Computed values

| compound | symmetry | case | functional | remark | surface energy [J/m2] |
|---|---|---|---|---|---|
| CaMnF6 | Fm-3m | (001) surface, 12.1 Å film | PET-OMat-S (machine-learned potential) | - | 0.3 |
| MgRuCoSi | F-43m, no. 216 | (110) face, 10.3 Å film | HISS | doubtful: it includes the strain energy of another functional's geometry | 2.2 |
| FeIr2Pd | R3m | (11-20) surface, 4.0 Å film | PBEsol | - | 2.8 |
| Ti3Ta2Ru4Co | P4mm, no. 99 | (110) face, 4.3 Å film | HISS | doubtful: it includes the strain energy of another functional's geometry | 2.6 |
| HfSe | I41md | (100) surface, 10.6 Å film | LDA | doubtful: it includes the strain energy of another functional's geometry | 1.7 |
| TaCo | Cmcm, no. 63 | (110) face, 8.5 Å film | vdW-DF2 | doubtful: it includes the strain energy of another functional's geometry | 2.0 |
| VCo4Al5 | P4/mmm, no. 123 | (101) face, 11.0 Å film | PET-OMat-S (machine-learned potential) | - | 2.5 |
| ThCr2Si2-type RbCo2Se2 | - | (100) face, 7.6 Å film | HSE03 | doubtful: it includes the strain energy of another functional's geometry | 0.6 |
| Ca3W2N6 | I4/mmm, no. 139 | (101) face, 11.4 Å film | r2SCAN+SOC | doubtful: it includes the strain energy of another functional's geometry | 1.1 |
| LaNi2Al5 | Immm | (010) surface, 17.5 Å film | HSE12s+SOC | doubtful: it includes the strain energy of another functional's geometry | 1.7 |
| AgCu | P4/nmm | (100) surface, 8.5 Å film | PET-OMAD-S (machine-learned potential) | - | 1.5 |
| CaRhSb2 | P4/nmm | (100) surface, 6.5 Å film | BLYP | - | 0.6 |
| Ni2AuIn | P6mm, no. 183 | (10-10) face, 14.6 Å film | HSE06 | doubtful: it includes the strain energy of another functional's geometry | 1.1 |
| Fe2Rh6B | Fm-3m, no. 225 | (111) face, 17.9 Å film | PET-OMat-S (machine-learned potential) | - | 2.0 |
| Y3Pt2AuZn3 | P-62m | (10-10) surface, 18.9 Å film | r2SCAN+SOC | doubtful: it includes the strain energy of another functional's geometry | 1.6 |
| ordered Ba0.5Ca0.5 | P4/nmm, no. 129 | (100) face, 11.7 Å film | r2SCAN | - | 0.4 |
| IrCo3Ni2 | P3m1, no. 156 | (11-20) face, 3.8 Å film | LDA | doubtful: it includes the strain energy of another functional's geometry | 3.4 |
| TaCoNiSi3 | R3m, no. 160 | (11-20) face, 7.7 Å film | r2SCAN | - | 2.1 |
| In4GaAs4Sb | Imm2, no. 44 | (010) face, 8.6 Å film | HSE06 | doubtful: it includes the strain energy of another functional's geometry | 0.5 |
| ZnIn2GeN4 | I-42m | (100) surface, 9.5 Å film | HSE06 | doubtful: it includes the strain energy of another functional's geometry | 2.6 |
| FeAl | Imma | (001) surface, 8.2 Å film | HSE06 | doubtful: it includes the strain energy of another functional's geometry | 1.3 |
| AgZnInSe3 | Cm, no. 8 | (010) face, 8.3 Å film | BEEF-vdW | doubtful: it includes the strain energy of another functional's geometry | 0.3 |
| Ti5AuIn4 | P4/mmm, no. 123 | (110) face, 8.3 Å film | LDA | doubtful: it includes the strain energy of another functional's geometry | 1.7 |
| Ti5Zn2Al | I4/mmm | (100) surface, 4.0 Å film | r2SCAN | - | 1.8 |
| RhNi4 | I4/m, no. 87 | (101) face, 9.0 Å film | PET-OMat-S (machine-learned potential) | - | 2.3 |
| HgGa4As4S | R3m, no. 160 | (11-20) face, 4.0 Å film | AM05 | doubtful: it includes the strain energy of another functional's geometry | 0.4 |
| Ta2W3Mo4 | P-3m1 | (11-20) surface, 4.5 Å film | r2SCAN+SOC | doubtful: it includes the strain energy of another functional's geometry | 3.1 |
| ZrRh3Ge2 | P6_3/mmc, no. 194 | (10-10) face, 11.0 Å film | r2SCAN+SOC | doubtful: it includes the strain energy of another functional's geometry | 1.9 |
| BeTlCl3 | C2/m | (110) surface, 6.8 Å film | PBEsol | - | 0.1 |
| MgPd2Ag6 | C2/m, no. 12 | (100) face, 11.5 Å film | r2SCAN | - | 1.1 |
| Pd7Cu4Ga | P-3m1, no. 164 | (10-10) face, 3.7 Å film | r2SCAN+rVV10 | - | 2.0 |
| Sc3Cu | Immm, no. 71 | (010) face, 7.1 Å film | PBEsol | - | 1.2 |